According to r²SCAN, Ca3ZnAl4 [Pmmn] has a wavelength (dip in reflectance) of 440 nm and a reflectance (dip in reflectance) of 52 %.
According to r²SCAN, Ce6Am4O19 [Cm] has a magnetisation of 0.63 T and a spin polarisation at Fermi level of 100 %.
According to r²SCAN+rVV10, BiSb2 [P-3m1] has an electrons per atom (filled shells, Bi 6s) of 1.9, a band centre from the Fermi level (filled shells, Bi 6s) of -11.16 eV, an electrons per atom (filled shells, Bi 6p) of 3.1, a band centre from the Fermi level (filled shells, Bi 6p) of -3.09 eV, an electrons per atom (filled shells, Sb 5s) of 1.8 and a band centre from the Fermi level (filled shells, Sb 5s) of -9.34 eV.
According to r²SCAN, Ba6Pd5O15 [C2] has an electrons per atom (filled shells, Ba 5p) of 5.9, a band centre from the valence band top (filled shells, Ba 5p) of -11.54 eV, an electrons per atom (filled shells, Pd 4d) of 8.0, a band centre from the valence band top (filled shells, Pd 4d) of -3.79 eV, an electrons per atom (filled shells, O 2p) of 5.1 and a band centre from the valence band top (filled shells, O 2p) of -2.96 eV.
At the r²SCAN+rVV10 level, Na2LiIBr6 [P1] shows a volume of 31.1 Å³ per atom.
At the r²SCAN level, Sr3PtP4 [Immm] shows a field gradient Vzz (P) of 9.48 ×10²¹ V/m² and a field gradient's asymmetry (P) of 0.72.
According to r²SCAN, Pu2C3-type Yb2C3 (remark: metallic, and in good metals electrons carry most of the heat) has a bulk over shear modulus of 1.51, a longitudinal sound speed of 4.39 km/s, a transverse sound speed of 2.60 km/s, a mean sound speed of 2.88 km/s, a Debye temperature of 360 K and a minimum lattice thermal conductivity of 0.94 W/(m K).
At the r²SCAN level, Pd15P2 [R-3] shows a bulk modulus of 162 GPa.
At the r²SCAN shifted to the HSE06 gap level, Te2SO4F6 [P212121] shows an onset of direct absorption at 1 per μm of 5.74 eV, a calculated onset above band gap of 0.08 eV, an onset of direct absorption at 10 per μm of 5.81 eV, a direct absorption at 589 nm of 0.00 per μm and an efficiency of an ideal solar cell 0.5 μm thick by direct absorption of 0.0 %.
According to r²SCAN, Mg12In3Sn [P4/mmm] has an electrons per atom (filled shells, In 5s) of 1.7, a band centre from the Fermi level (filled shells, In 5s) of -5.61 eV, an electrons per atom (filled shells, In 5p) of 3.6, a band centre from the Fermi level (filled shells, In 5p) of -2.49 eV, an electrons per atom (filled shells, Sn 5s) of 1.8 and a band centre from the Fermi level (filled shells, Sn 5s) of -7.48 eV.
According to r²SCAN, UNp4S10 [I4/m] has an electron density of states mass of 7.1 m_e, an effective density of conduction states at 300 K of 4.8e+20 per cm³, a distance to the next conduction band of its spin of 0.01 eV, a distance to the conduction bottom of the other spin of 0.96 eV, a hole mass of 6.8 m_e and a hole density of states mass of 10 m_e.
According to r²SCAN, GaVMo3S8 [R3m] has a quadrupole coupling size (V) of 0.330 MHz, a highest NQR line (V) of 0.071 MHz, a field gradient Vzz (Mo) of -4.46 ×10²¹ V/m², a field gradient's asymmetry (Mo) of 0.26, a quadrupole coupling size (Mo) of 2.37 MHz and a highest NQR line (Mo) of 0.703 MHz.
According to r²SCAN, Pd6Ge2As [P-62m] has a width of hyperbolic range of 0.00 eV and a mean interband ε2 from 800 to 2500 nm of 28.
According to r²SCAN+U, Magnéli phase Ti6O11 [P-1] has a net magnetic moment of 0.00 μB per atom.
At the r²SCAN level, ScAgSi [Pnma] shows a states at the Fermi level of 0.12 per eV per atom.
According to r²SCAN+rVV10, Sr2CaZnN [P4/mmm] has a plasma frequency of 2.35 eV, a rms Fermi velocity of 3.81 ×10⁵ m/s, a resistivity times mean free path of 36.9 ×10⁻¹⁶ Ω m², a lowest plasma frequency of 1.59 eV, a highest plasma frequency of 3.39 eV and a resistivity times mean free path along best axis of 20.8 ×10⁻¹⁶ Ω m².